rev-vdW-DF2 gives the band of the skeletal bend at N bonded to two C and Si (mixed with the skeletal bend at Si bonded to C and three N; one mode per cell) at the reacting site after the step N-H* + SiMe2(NMe2)2 → N-SiMe(NMe2)2* + CH4 on β-Si$_{3}$N$_{4}$(0001) surface terminated with 6.0 NH$_{2}$ and 6.0 NH per nm² (computational cell 1.5 nm² in area) (remark: not checked against measurements; the product may have lower forms) an infrared intensity per cell for polarization perpendicular to the surface of 2.5 km/mol. r2SCAN+rVV10//rev-vdW-DF2 gives the bond-breaking step that turns adsorbed RhF$_{3}$ into adsorbed RhF$_{2}$ plus fluorine adatom on Al/Rh-terminated RhAl(110) (remark: this method puts whole depositions too far uphill) a ΔE$_{rxn}$ (species adsorbed separately) of -0.85 eV. binary-encounter-Bethe (BEB) theory on Hartree-Fock orbitals with an ωB97M-V threshold predicts that gaseous RuCp (name: (cyclopentadienyl)ruthenium) (remark: not checked against measurements; Hartree-Fock's electronic state may differ from DFT's) has a total cross section for ionization by electron impact at 50 eV of 17.1 Å², a total cross section for ionization by electron impact at 70 eV of 17.9 Å², a total cross section for ionization by electron impact at 100 eV of 17.3 Å², a total cross section for ionization by electron impact at 200 eV of 13.8 Å², a total cross section for ionization by electron impact at 500 eV of 8.11 Å² and a total cross section for ionization by electron impact at 1000 eV of 4.92 Å². r2SCAN meta-GGA gives hydrogen interstitial (H_i) in a-In-Ga-Zn-O with In:Ga:Zn = 1:4:1 (q = -1, H–Ga = 1.63 Å, H–In = 2.03 Å, nearest O at 2.65 Å from H) (remark: a learned potential made the glass; this method's wavenumbers just missed their lab check) a highest harmonic vibrational frequency of H of 1680 cm^-1 and a net Bader charge of H of -0.46 e. r2SCAN-D4//ωB97X-D3(BJ) predicts that gaseous MoBr4 (name: molybdenum tetrabromide) (remark: not checked against measurements) has a vertical ionisation energy (VIE) of 8.25 eV, an adiabatic IP of 8.23 eV, a VEA of 1.93 eV, an AEA of 2.62 eV and a vertical photodetachment energy of the anion of 3.12 eV. HSE06 ΔSCF on r2SCAN+rVV10 geometries predicts that a C atom (in C2H7N, which has no bond to the surface; bonded to 3 H and N; one of 2 alike) of reacted Zr(NMe2)4 (split into C6H18N3Zr (on Hf and O) and C2H7N (with H from the slab, with no bond to the surface)) on hydroxylated monoclinic HfO2(-111), with 2.3 terminal OH and 2.3 bridging OH per nm² (coverage 0.76 per nm²) (remark: its lab check passed, but had no case like this; other products may be lower) has an E$_{B}$(C 1s) (adsorbate-free surface E$_{vac}$ = 0, calibrated to one experimental line) of 290.78 eV. GGA-PBEsol gives the Σ17 [001] symmetric tilt grain boundary on the (530) plane of diamond-type Si (remark: not checked against measurements) a work of separation, W$_{sep}$ of 2.55 J/m². HSE06 ΔSCF on r2SCAN geometries predicts that O-site F in α-quartz silicon dioxide (P3$_{2}$21, No. 154) (charge +1, atom: Si with 3 O at 1.57 to 1.58 Å and 1 F at 1.77 Å, 1.8 Å from the defect) (remark: such values missed their lab check; the frozen core may make Si's shifts 10 to 20% too large) has a ΔE$_{B}$(Si 2p) relative to the perfect crystal of 2.25 eV.